Computed values

Formula	Symmetry	Method	Average Drude plasma frequency [eV]
Sc2NiS	Cmcm	r2SCAN, from the Fermi surface	3.29
Ti3MoN4	Pm-3m	r2SCAN, from the Fermi surface	7.48